Q: What does HSE06 ΔSCF on r2SCAN geometries give for a Ga atom (with a share of the trapped electrons; neighbours O at 1.91, 1.95 and 2.05 Å; nearest metal Zn at 2.39 Å; 2.9 Å from the defect) at interstitial H (charge -1; as a hydroxyl; nearest metals Ga at 2.4 Å, Ga at 2.6 Å, Ga at 2.9 Å, Zn at 3.0 Å and Ga at 3.1 Å) in Ga-Zn-O in the amorphous phase (Ga:Zn at. ratio 2:1) (remark: not checked against measurements; a learned potential made the glass; metals trap two of the electrons; without the cell's charged background, about 0.2 eV higher per unit of positive charge)?
A: The ΔBE(Ga 2p) relative to the Ga mean in the defect-free film is -0.62 eV.